{"formula": "Sn₂Ni₃Sb", "sg": "Cmcm", "case": "(110) facet, 17.7 Å thick layer", "xc": "r2SCAN meta-GGA", "density of states within about 0.2 eV of the Fermi energy [states/eV per atom]": 0.535}
{"formula": "BiNb₅", "sg": "Cmmm", "xc": "AM05", "density of states within about 0.2 eV of the Fermi energy [states/eV per atom]": 0.867}
{"formula": "TaTi₈", "sg": "I4/mmm", "case": "(110) facet, 18.4 Å thick layer", "xc": "optPBE-vdW", "density of states within about 0.2 eV of the Fermi energy [states/eV per atom]": 1.867}
{"formula": "HfRh2Al5", "sg": "I4/mmm", "case": "(100) surface, 6.1 Å film", "xc": "r2SCAN meta-GGA", "density of states within about 0.2 eV of the Fermi energy [states/eV per atom]": 0.631}
{"formula": "Y₃AsS₂", "sg": "P3̄m1", "case": "(101̄0) facet, 3.4 Å thick layer", "xc": "DFT (PBEsol)", "remark": "doubtful", "density of states within about 0.2 eV of the Fermi energy [states/eV per atom]": 0.160}
{"formula": "Ba2PtCu", "sg": "R3m", "case": "(11-20) surface, 6.7 Å film", "xc": "HSE06 hybrid DFT", "density of states within about 0.2 eV of the Fermi energy [states/eV per atom]": 0.542}
{"formula": "Al₂CuAg₂", "sg": "R3m", "xc": "HISS", "density of states within about 0.2 eV of the Fermi energy [states/eV per atom]": 0.253}
{"formula": "Pd₂Ca₃As₄", "sg": "C2/m", "case": "(001) facet, 16.1 Å thick layer", "xc": "optB88-vdW", "density of states within about 0.2 eV of the Fermi energy [states/eV per atom]": 0.434}
{"formula": "AgNbZr₂", "sg": "P4/mmm", "case": "(110) facet, 4.8 Å thick layer", "xc": "HSE06 hybrid DFT", "density of states within about 0.2 eV of the Fermi energy [states/eV per atom]": 0.960}
{"formula": "Ta5Nb3", "sg": "P4/mmm", "case": "(110) surface, 4.6 Å film", "xc": "r2SCAN meta-GGA", "remark": "doubtful", "density of states within about 0.2 eV of the Fermi energy [states/eV per atom]": 1.171}
{"formula": "MnSc₆As₂", "sg": "P6̄2m", "case": "(101̄0) facet, 12.5 Å thick layer", "xc": "DFT-LDA", "density of states within about 0.2 eV of the Fermi energy [states/eV per atom]": 0.887}
{"formula": "Ti2FeCoSb2", "sg": "I-42d", "case": "(110) surface, 4.1 Å film", "xc": "GAM", "remark": "doubtful", "density of states within about 0.2 eV of the Fermi energy [states/eV per atom]": 0.484, "spin polarization P close to the Fermi level [%]": -60.64, "largest single-site spin moment (m_max) [μB]": 1.523}
{"formula": "InPd₂", "sg": "Pnma", "case": "(001) facet, 16.5 Å thick layer", "xc": "optPBE-vdW", "density of states within about 0.2 eV of the Fermi energy [states/eV per atom]": 0.393}
{"formula": "YAu4Zn3", "sg": "R-3m", "case": "(10-10) surface, 6.4 Å film", "xc": "r2SCAN meta-GGA", "density of states within about 0.2 eV of the Fermi energy [states/eV per atom]": 0.380}
{"formula": "Sn₂Ir₂Ce", "sg": "P4/nmm", "xc": "DFT (PBEsol)", "density of states within about 0.2 eV of the Fermi energy [states/eV per atom]": 1.519, "spin polarization P close to the Fermi level [%]": 59.59, "largest single-site spin moment (m_max) [μB]": 0.650}
{"formula": "ordered Ba₁.₅Sr₁.₅Mg", "sg": "Immm", "case": "(010) facet, 8.9 Å thick layer", "xc": "r2SCAN meta-GGA", "density of states within about 0.2 eV of the Fermi energy [states/eV per atom]": 1.275}
{"formula": "Pt₅Rh", "sg": "P4/mmm", "case": "(110) facet, 3.9 Å thick layer", "xc": "r2SCAN meta-GGA", "remark": "doubtful", "density of states within about 0.2 eV of the Fermi energy [states/eV per atom]": 1.540}
{"formula": "Al₅Pd₆", "sg": "Immm", "case": "(001) facet, 12.9 Å thick layer", "xc": "r2SCAN meta-GGA", "density of states within about 0.2 eV of the Fermi energy [states/eV per atom]": 0.371}
{"formula": "Pd₂Ti", "sg": "I4/mmm", "case": "(001) facet, 8.6 Å thick layer", "xc": "DFT (PBEsol)", "density of states within about 0.2 eV of the Fermi energy [states/eV per atom]": 1.007}
{"formula": "La7Bi3N2", "sg": "Cmmm", "case": "(010) surface, 12.7 Å film", "xc": "HSE06 hybrid DFT", "density of states within about 0.2 eV of the Fermi energy [states/eV per atom]": 0.630}
{"formula": "VMoC₂", "case": "(10-10) film, thickness ≈ 10 Å, Ge substituted for the outermost C", "xc": "HISS", "density of states within about 0.2 eV of the Fermi energy [states/eV per atom]": 0.488}
{"formula": "Mn₂WTa₃", "sg": "P4/mmm", "case": "(101) facet, 11.7 Å thick layer", "xc": "r²SCAN+rVV10", "density of states within about 0.2 eV of the Fermi energy [states/eV per atom]": 0.568, "spin polarization P close to the Fermi level [%]": 6.28, "largest single-site spin moment (m_max) [μB]": 4.115}
{"formula": "TaHfS₂Se₂", "sg": "Cm", "case": "sheet, 2 ML", "xc": "rVV10", "density of states within about 0.2 eV of the Fermi energy [states/eV per atom]": 0.410}
{"formula": "GaCu₂Y₃Mg₃", "sg": "P6̄2m", "xc": "DFT-LDA", "remark": "doubtful", "density of states within about 0.2 eV of the Fermi energy [states/eV per atom]": 0.689}